Simulation summary

With DFT (LDA), we obtain for calcite-type MnCO3 (+2% strain along [0001], no Poisson relaxation) (remark: doubtful) an electron band mass of 1.70 m0. With TASK, we obtain for ordered In0.4Al0.6As0.8Sb0.2 in Imm2 an electron band mass of 0.13 m0. With rSCAN, we obtain for the barium bismuth tantalum oxide Ba2BiTaO6 in Pmm2 (uniaxial strain ∥ [010]: -1%) (remark: doubtful) an electron band mass of 1.14 m0. Calculations on ordered Hg0.25Zn0.75S0.875Se0.125 in P3m1 with DFT (r2SCAN) yield an electron band mass of 0.16 m0. With BEEF-vdW, we obtain for the lanthanum yttrium gallium oxide La3Y2GaO9 in P3m1 an electron band mass of 0.92 m0. Calculations on ordered KO4I0.5Br0.5 in I-4m2 with DFT (r2SCAN) yield an electron band mass of 0.74 m0. With HLE16, we obtain for K3Ba6Bi2SbO3 in C2/m an electron band mass of 0.24 m0. With BLYP, we obtain for the titanium platinum nickel silicide Ti2PtNiSi2 in R3m an electron band mass of 3.31 m0. Calculations on delta-GaSe (+4.5% shear, axes [1-100] and [11-20]) with r2SCAN+D3(BJ) yield an electron band mass of 0.36 m0. Experimentally, unstrained GaSe (phase not stated) has an electron mass of 0.5 m_e (in the basal plane). Calculations on MgZn6Se5Te2 in R3m (ε_biax = +1.6% in the (0001) plane) with DFT-PBEsol (remark: doubtful: the gap is so narrow that the bands may be inverted) yield an electron band mass of 0.08 m0. Calculations on C4H8N10O8 in P-1 (ε_biax = +1.6% in the (010) plane) with HSE06+D3(BJ) (remark: doubtful) yield an electron band mass of 4.05 m0. With DFT (LDA), we obtain for BAlN2 in Pca21 an electron band mass of 0.67 m0. Calculations on RbNaTa2O6 in Amm2 with r2SCAN+rVV10 yield an electron band mass of 0.42 m0. Calculations on the thallium sodium sulfide Tl3NaS2 in P-4m2 with HLE16 yield an electron band mass of 0.34 m0. Calculations on Sr3In3Ge2TaO14 in P321 with r2SCAN-L yield an electron band mass of 0.42 m0. Calculations on the sodium lithium zinc sulfide NaLiZnS2 in P3m1 (+1.5% biaxial strain in (0001), no Poisson relaxation) with hybrid DFT (HSE06) yield an electron band mass of 0.23 m0. With rVV10, we obtain for CBr2Se4 in Pna21 an electron band mass of 0.45 m0. With DFT (LDA), we obtain for NaBaP in F-43m an electron band mass of 0.23 m0. Calculations on GeSi5 in P2/c with hybrid DFT (HSE06) (remark: doubtful) yield an electron band mass of 0.31 m0. With SCAN+rVV10, we obtain for the cesium barium phosphide CsBaP in F-43m (remark: doubtful) an electron band mass of 0.27 m0. With DFT (r2SCAN), we obtain for Na5AuCl4 in C2/m (remark: doubtful) an electron band mass of 0.56 m0. Calculations on C6N6Se3 in P21/m with DFT (LDA) (remark: doubtful) yield an electron band mass of 1.48 m0. With optB88-vdW, we obtain for Ag2MgSiO4 in I-4 (pressurized to 6 GPa) an electron band mass of 0.39 m0. With OFR2, we obtain for Li3PO4 in I-42m an electron band mass of 0.61 m0.